First-principles data

Li2ZrO3 in Cmmm, (010) surface, 4.7 Å film by hybrid DFT (HSE06) => avg. NN distance r$_{NN}$ 2.095 angstrom, slab thickness between the outermost nuclei 2.731 angstrom, shortest interatomic distance 2.095 angstrom
LaYInGa, (110) film, about 8 Å thick, with Sn for the outermost In by DFT-PBEsol => avg. NN distance r$_{NN}$ 3.136 angstrom, out-of-plane distance between the outermost atoms 5.910 angstrom, nearest-neighbor distance between a substituted site and the rest of the film 3.141 angstrom
BaAg$_{4}$As$_{2}$ (barium silver arsenide) in P4$_{2}$/mnm, (001) facet, 8.6 Å film by DFT (r2SCAN) => avg. NN distance r$_{NN}$ 2.713 angstrom, slab thickness between the outermost nuclei 7.009 angstrom, shortest interatomic distance 2.576 angstrom
V$_{2}$AuS$_{4}$ (vanadium gold sulfide) in Imm2, (100) facet, 7.8 Å film by DFT (r2SCAN) => avg. NN distance r$_{NN}$ 2.258 angstrom, slab thickness between the outermost nuclei 6.695 angstrom, shortest interatomic distance 2.125 angstrom